Computed values

Formula; Space group; Case; Functional; Remark; Result; experiment
orthorhombic Zr6O11; No. 25; -; HSE06; -; "calculated least direct gap 1.67 eV; calculated band gap with spin-orbit coupling 1.15 eV"; -
K2AgAl13Te20; P1; -; r²SCAN+rVV10; -; "density 4.37 g/cm³; cohesive energy 3.47 eV/atom"; -
orthorhombic PbSr3Se4; No. 65; -; r²SCAN+rVV10; -; net magnetic moment 0.00 μB per atom; -
rhombohedral Hf4MgC3N2; No. 166; -; r2SCAN; -; net magnetic moment 0.00 μB per atom; -
orthorhombic Pt3IrSi2(031); No. 31; -; r2SCAN; -; surface energy 1.93 J/m²; -
Na3As; P63/mmc; temperature: 300, carriers: electrons, doping: 19; r2SCAN; -; "ratio of the best axis's peak power factor with electrons at 300 K by AMSET to the worst axis's at that doping 1.1; peak figure of merit with electrons at 300 K for an assumed lattice 0.12; electrons' deformation potential 1.2 eV; electronic permittivity, as AMSET was given it 7.2"; -
monoclinic Ga2O3; No. 15; -; HSE06; -; "density 6.00 g/cm³; energy above competing phases 34 meV/atom"; Ga2O3 (α, R-3c): density = 6480 kg/m³
hexagonal LiBC; No. 194; -; r²SCAN+rVV10; -; net magnetic moment 0.00 μB per atom; -
rhombohedral SnCaS2(10-14); No. 166; -; r²SCAN+rVV10; -; surface energy 0.40 J/m²; -
triclinic MoVTlO6(001); No. 2; -; PBEsol; -; ionization potential 6.01 eV; -
IrSb; P63/mmc; (10-10) surface; the study of adsorption in HSE06 (starting from r²SCAN's structures); -; "adsorption energy of H by HSE06 -0.53 eV; adsorption energy of CO by HSE06 -1.39 eV; adsorption energy of H less that of CO by HSE06 0.86 eV"; -
tetragonal BaTe3; No. 113; -; r²SCAN+rVV10; -; "density 6.14 g/cm³; energy above competing phases -9 meV/atom; cohesive energy 3.49 eV/atom"; -
cubic Ag3Ge2Si3P6; No. 217; V(Ag)×; r2SCAN; -; change of the net moment by a vacancy 0.00 μB; -
orthorhombic Ga6MoSc; No. 65; -; r2SCAN; -; volume 15.8 Å³ per atom; -
triclinic Rb8Zn8Mo12O49; No. 1; -; r2SCAN; -; "density 4.28 g/cm³; energy above competing phases 26 meV/atom; cohesive energy 4.97 eV/atom"; -
orthorhombic TiZnN2; No. 33; -; r²SCAN+rVV10; -; "density 4.94 g/cm³; energy above competing phases -40 meV/atom; cohesive energy 5.15 eV/atom"; -
tetragonal NbAu2CuSe4; No. 111; -; r²SCAN+rVV10; -; "density 7.14 g/cm³; energy above competing phases 61 meV/atom; cohesive energy 4.08 eV/atom"; -
TlBiS2; R-3m; -; HSEsol; -; calculated band gap 0.70 eV; band gap = 0.4 eV
monoclinic Ni4Sr3; No. 12; -; r²SCAN+rVV10; -; formation energy 0.07 eV per atom; -
Hf8Hg3B4Bi5; P-6m2; -; r²SCAN+rVV10; -; "density 12.17 g/cm³; energy above competing phases 23 meV/atom; cohesive energy 5.15 eV/atom; states at Fermi level 0.31 per eV per atom"; -
Y7Cu3Te12; P1; (-113) surface; r²SCAN+rVV10; a learned potential puts a cut that couldn't be used 0.21 J/m² lower; "semilocal electron affinity 4.17 eV; semilocal ionisation energy 4.83 eV"; -
tetragonal WCa4Sb4O13; No. 83; -; a learned potential, on slabs that it relaxed and DFT didn't; -; "mean surface energy of the equilibrium shape, from slabs that a learned potential relaxed and DFT didn't 0.24 J/m²; share of the equilibrium shape on its main form of face, from slabs that a learned potential relaxed and DFT didn't 62 %; flatness of the equilibrium shape, from slabs that a learned potential relaxed and DFT didn't 1; elongation of the equilibrium shape, from slabs that a learned potential relaxed and DFT didn't 1.58; sphericity of the equilibrium shape, from slabs that a learned potential relaxed and DFT didn't 0.87"; -
monoclinic Zn2Li3SbO6; No. 12; -; r2SCAN; -; bulk modulus 115 GPa; -
cubic MgSrCs2F6; No. 221; -; r²SCAN+rVV10; -; "density 4.58 g/cm³; energy above competing phases 61 meV/atom; cohesive energy 4.65 eV/atom"; -